DFT results

Within HSE06 with spin–orbit coupling, holes in SrNb2V2O11 (Cm) is found to have a highest power factor over relaxation time (300 K) of 8.4 ×10¹⁰ W/(m K² s), a highest power factor over relaxation time (600 K) of 21 ×10¹⁰ W/(m K² s) and a highest power factor over relaxation time (900 K) of 28 ×10¹⁰ W/(m K² s).
Electrons in tetragonal sodium thiophosphate (No. 114) was studied in r²SCAN with spin–orbit coupling, where its highest power factor over relaxation time (300 K) equals 3.2 ×10¹⁰ W/(m K² s), its highest power factor over relaxation time (600 K) equals 8.7 ×10¹⁰ W/(m K² s) and its highest power factor over relaxation time (900 K) equals 16 ×10¹⁰ W/(m K² s).
Holes in CaZn(AsO4)F (C2/c) was studied in r²SCAN with spin–orbit coupling, where its highest power factor over relaxation time (300 K) equals 19 ×10¹⁰ W/(m K² s), its highest power factor over relaxation time (600 K) equals 30 ×10¹⁰ W/(m K² s) and its highest power factor over relaxation time (900 K) equals 32 ×10¹⁰ W/(m K² s).
Holes in barium titanium oxide (No. 11) was studied in r²SCAN with spin–orbit coupling, where its highest power factor over relaxation time (300 K) equals 13 ×10¹⁰ W/(m K² s), its highest power factor over relaxation time (600 K) equals 26 ×10¹⁰ W/(m K² s) and its highest power factor over relaxation time (900 K) equals 32 ×10¹⁰ W/(m K² s).
Within HSE06 with spin–orbit coupling, electrons in lithium tetrachlorogallate (No. 14) is found to have a highest power factor over relaxation time (300 K) of 3.2 ×10¹⁰ W/(m K² s), a highest power factor over relaxation time (600 K) of 8.1 ×10¹⁰ W/(m K² s) and a highest power factor over relaxation time (900 K) of 13 ×10¹⁰ W/(m K² s).
Within r²SCAN with spin–orbit coupling, holes in SnF3 (Fm-3m) is found to have a highest power factor over relaxation time (300 K) of 31 ×10¹⁰ W/(m K² s), a highest power factor over relaxation time (600 K) of 50 ×10¹⁰ W/(m K² s) and a highest power factor over relaxation time (900 K) of 63 ×10¹⁰ W/(m K² s).
Within HSE06 with spin–orbit coupling, electrons in ordered Ga₀.₂₅Al₀.₇₅Sb (No. 215) is found to have a highest power factor over relaxation time (with a coefficient of at least 100 microvolt per K, 300 K) of 1.4 ×10¹⁰ W/(m K² s) and a highest power factor over relaxation time (with a coefficient of at least 100 microvolt per K, 600 K) of 6.1 ×10¹⁰ W/(m K² s).
Electrons in ordered Bi₂Te₂.₅S₀.₅ (No. 8) was studied in r²SCAN with spin–orbit coupling (remark: The undoped crystal's own electrons and holes change the coefficient by 10 μV/K or more up to 10¹⁹ per cm³ at 300 K, up to 10¹⁹ at 600 K and up to 10²⁰ at 900 K, and the second set's often at heavier doping and lower temperature too. Those values hang on the gap, and on giving electrons and holes the same relaxation time. r2SCAN usually makes a gap too narrow. HSE06 gives these bands a gap of 0.04 eV), where its highest power factor over relaxation time (with a coefficient of at least 100 microvolt per K, 600 K) equals 7.2 ×10¹⁰ W/(m K² s).
Holes in CdMgSeS (No. 156) was studied in HSE06 with spin–orbit coupling, where its highest power factor over relaxation time (300 K) equals 5.3 ×10¹⁰ W/(m K² s), its highest power factor over relaxation time (600 K) equals 16 ×10¹⁰ W/(m K² s) and its highest power factor over relaxation time (900 K) equals 30 ×10¹⁰ W/(m K² s).
Within HSE06 with spin–orbit coupling, electrons in In2GeS4 (Pnma) is found to have a highest power factor over relaxation time (300 K) of 2.3 ×10¹⁰ W/(m K² s), a highest power factor over relaxation time (600 K) of 7.1 ×10¹⁰ W/(m K² s) and a highest power factor over relaxation time (900 K) of 16 ×10¹⁰ W/(m K² s).
Within r²SCAN with spin–orbit coupling, holes in BaGaAlS4 (P4/nbm) is found to have a highest power factor over relaxation time (300 K) of 12 ×10¹⁰ W/(m K² s), a highest power factor over relaxation time (600 K) of 24 ×10¹⁰ W/(m K² s) and a highest power factor over relaxation time (900 K) of 31 ×10¹⁰ W/(m K² s).
Holes in MgAl2Te3Se (P1) was studied in r²SCAN with spin–orbit coupling, where its highest power factor over relaxation time (with a coefficient of at least 100 microvolt per K, 300 K) equals 14 ×10¹⁰ W/(m K² s).